First-principles data

- Li1 P1 Pb1 (P6$_3$/mmc): r²SCAN+rVV10 magnetic moment 0.0 Bohr magnetons per atom
- Ba1 H2 Se2 (P2$_1$2$_1$2$_1$): r²SCAN+rVV10 magnetic moment 0.0 Bohr magnetons per atom
- HfOBr2 (Imm2): r²SCAN+rVV10 magnetic moment 0.0 Bohr magnetons per atom
- C6 La1 (P6/mmm): DFT (PBEsol) magnetic moment 0.0 Bohr magnetons per atom